Calculated properties

GGA-PBEsol run on calcium bismuth arsenide Ca₄BiAs [I4mm, no. 107] (remark: without LO-TO splitting) finished: highest optical phonon frequency at Γ = 229 cm^-1
GGA-PBE run on intermetallic RbYAg₈ [C2/m, no. 12] (remark: without LO-TO splitting) finished: highest optical phonon frequency at Γ = 158 cm^-1
Tersoff (force field) run on ordered Ge₀.₃₇₅Si₀.₆₂₅ [Cmm2, no. 35], +0.8% uniaxial strain along [010] (remark: without LO-TO splitting) finished: highest optical phonon frequency at Γ = 514 cm^-1
PET-OMat-S (machine-learned potential) run on yttrium scandium aluminum nitride YScAlN₃ [P3m1, no. 156] (remark: without LO-TO splitting) finished: highest optical phonon frequency at Γ = 650 cm^-1
MACE-MPA-0 (machine-learned potential) run on intermetallic Co₃Cu [Pmmm, no. 47] (remark: without LO-TO splitting) finished: highest optical phonon frequency at Γ = 242 cm^-1
GGA-PBEsol run on yttrium scandium gallium nitride YSc₃GaN₅ [I4mm, no. 107] (remark: without LO-TO splitting) finished: highest optical phonon frequency at Γ = 736 cm^-1
r²SCAN+rVV10 run on 1T-TaSe2 [P-3m1], -1.5% biaxial strain in the (0001) plane (remark: without LO-TO splitting) finished: highest optical phonon frequency at Γ = 274 cm^-1
GGA-PBE run on intermetallic Mn₂HgSn [Pmmm, no. 47] (remark: not the ground state; without LO-TO splitting) finished: highest optical phonon frequency at Γ = 175 cm^-1
GGA-PBEsol run on α-rhombohedral B, +0.75% uniaxial strain along [1-100] (remark: without LO-TO splitting) finished: highest optical phonon frequency at Γ = 1182 cm^-1
GGA-PBE run on InAlPSb [Pmm2], +3% shear strain between [010] and [100] (remark: without LO-TO splitting) finished: highest optical phonon frequency at Γ = 350 cm^-1
r²SCAN run on Ti3Al [P63/mmc] (remark: without LO-TO splitting) finished: highest optical phonon frequency at Γ = 318 cm^-1
GGA-PBEsol run on thallium gallium antimonide TlGaSb₂ [P4/mmm, no. 123] (remark: without LO-TO splitting) finished: highest optical phonon frequency at Γ = 93 cm^-1